Task: estimate the r²SCAN result for TiPdGe (Pnma) (+1% uniaxial strain along [001], other dimensions held).
Answer: calculated band-gap energy 0.00 eV

Task: estimate the r²SCAN result for Ti2MnFe (Pm-3m) (remark: doubtful).
Answer: net magnetization 0.18 μB/atom